Relaxed structures from a DFT study of the aqueous cleavage of the Si-O bond of Si(OH)F2-OSi(OH)3 (a cluster model of SiO2) by HF with H3PO4; 3 further explicit waters, its parts already together

They can include metastable forms and fragments. Learned potentials proposed many of the starting structures.

The reactants' complex (3 F, 14 H, 12 O, 1 P and 2 Si atoms, singlet), relaxed in B3LYP-D4 in a continuum of water:
32
pbc="F F F"
O 1.107 2.418 0.356
Si 1.293 1.589 -1.02
O 2.458 2.294 -1.916
O 1.714 0.027 -0.802
O -0.099 1.536 -1.881
Si -1.665 1.775 -2.083
O -2.613 0.762 -1.277
F -1.963 1.719 -3.651
F -2.061 3.254 -1.633
F -0.344 1.449 2.265
O 0.404 -2.241 -1.084
P -1.079 -2.334 -0.542
O -1.131 -1.829 0.894
O -1.361 -3.902 -0.588
O -2.074 -1.704 -1.473
O 3.084 -0.757 1.369
O 0.66 -0.815 2.406
O -2.351 0.364 1.37
H 0.524 2.074 1.089
H 1.596 -0.823 2.036
H 2.326 -0.213 -0.059
H -2.431 -0.25 -1.376
H 0.846 -1.345 -1
H 2.413 3.245 -2.095
H 3.554 -1.605 1.309
H -0.805 -4.435 0.007
H 0.315 0.158 2.405
H 3.698 -0.143 1.805
H 0.038 -1.315 1.762
H -1.551 0.916 1.748
H -1.949 -0.57 1.201
H -2.556 0.701 0.456

The products' complex (3 F, 14 H, 12 O, 1 P and 2 Si atoms, singlet), relaxed in B3LYP-D4 in a continuum of water:
32
pbc="F F F"
O -0.049 0.528 2.371
Si 0.765 1.67 1.472
O 1.886 2.412 2.396
O -0.227 2.865 0.999
O 1.441 0.844 0.254
Si 3.375 -1.181 0.799
O 2.16 -2.138 0.488
F 3.232 -0.249 2.085
F 4.607 -2.12 1.193
F 3.931 -0.307 -0.406
O -1.87 -1.239 -2.413
P -0.33 -1.122 -2.045
O -0.057 -1.943 -0.793
O 0.115 0.313 -1.978
O 0.387 -1.778 -3.303
O -1.743 2.102 -1.097
O -1.514 -1.267 1.181
O -3.194 -0.046 -0.365
H -0.45 0.806 3.21
H 2.593 1.869 2.775
H -0.84 2.679 0.241
H 1.315 -1.964 -0.041
H 0.251 -2.737 -3.402
H -2.475 -0.873 -1.711
H -0.907 -1.61 0.418
H 0.949 0.664 -0.595
H -1.088 1.524 -1.565
H -2.044 2.757 -1.744
H -2.256 -0.768 0.696
H -0.966 -0.578 1.684
H -2.846 0.86 -0.574
H -4.152 0.028 -0.232

An intermediate (3 F, 14 H, 12 O, 1 P and 2 Si atoms, singlet), relaxed in B3LYP-D4 in a continuum of water:
32
pbc="F F F"
O 3.273 1.017 2.12
Si 2.116 0.457 1.119
O 2.598 0.457 -0.475
O 1.779 -1.085 1.501
O 0.854 1.456 1.27
Si -0.266 2.239 0.329
O -1.158 1.381 -0.795
F -0.505 3.834 0.587
F 0.901 2.64 -0.859
F -1.491 1.914 1.483
O -1.883 -2.152 1.721
P -1.614 -2.037 0.194
O -2.375 -0.802 -0.371
O -2.306 -3.307 -0.436
O -0.159 -2.069 -0.16
O -0.24 0.715 -3.312
O -1.336 -0.16 3.187
O 1.171 -1.08 -2.08
H 4.091 0.51 2.232
H 2.476 1.319 -0.917
H 1.079 -1.534 0.969
H -0.782 1.298 -1.7
H 0.549 -1.526 -1.392
H -1.641 -1.334 2.314
H -0.427 -0.226 3.52
H -3.258 -3.406 -0.257
H 0.287 1.321 -3.859
H -0.947 0.386 -3.892
H -1.343 0.633 2.605
H -1.868 0.086 -0.506
H 0.617 -0.416 -2.615
H 1.809 -0.529 -1.526

The reactants' complex (3 F, 14 H, 12 O, 1 P and 2 Si atoms, singlet), relaxed in B3LYP-D4 in a continuum of water:
32
pbc="F F F"
O 1.655 1.398 -0.492
Si 1.285 0.435 -1.758
O 1.625 -1.116 -1.38
O 2.079 0.983 -3.068
O -0.288 0.559 -2.139
Si -1.879 0.514 -2.214
O -2.646 0.024 -0.906
F -2.323 -0.401 -3.447
F -2.39 1.973 -2.631
F -0.413 -2.777 -1.674
O -1.043 1.976 2.186
P -0.72 0.464 2.268
O 0.82 0.349 1.978
O -0.982 0.052 3.77
O -1.557 -0.427 1.413
O 1.818 -1.896 1.264
O -0.701 -2.879 0.685
O -0.263 3.345 0.201
H 1.466 1.064 0.412
H 0.934 -1.791 -1.599
H 3.047 1.025 -3.06
H 0.449 2.81 -0.212
H -0.58 -2.836 -0.626
H -2.201 -0.108 -0.017
H 1.209 -0.584 1.797
H -0.474 0.543 4.441
H 1.983 -1.676 0.317
H 2.664 -2.18 1.643
H -1.11 -2.021 0.97
H 0.222 -2.801 1.017
H -0.749 2.516 1.348
H -0.937 3.463 -0.488

An intermediate (3 F, 14 H, 12 O, 1 P and 2 Si atoms, singlet), relaxed in B3LYP-D4 in a continuum of water:
32
pbc="F F F"
O 0.154 0.224 2.447
Si 0.652 1.299 1.307
O 1.588 2.472 1.921
O -0.651 1.959 0.609
O 1.451 0.382 0.17
Si 3.001 -0.792 0.423
O 2.06 -2.107 0.285
F 3.148 0.024 1.825
F 4.393 -1.641 0.699
F 3.584 -0.071 -0.903
O -2.238 -0.728 -1.921
P -0.74 -1.228 -1.86
O -0.518 -2.106 -0.644
O 0.239 -0.079 -1.968
O -0.584 -2.057 -3.205
O -0.607 2.525 -1.941
O -1.636 -1.532 1.529
O -2.927 0.415 0.395
H 0.087 0.488 3.379
H 2.44 2.233 2.319
H -0.61 2.291 -0.343
H 1.114 -2.052 0.008
H -1.131 -2.86 -3.264
H -2.567 -0.273 -1.092
H -1.168 -1.839 0.64
H 0.965 0.227 -0.751
H -0.302 1.616 -2.172
H 0.095 3.12 -2.245
H -2.311 -0.847 1.21
H -0.951 -0.984 2.013
H -2.242 1.113 0.537
H -3.791 0.807 0.594
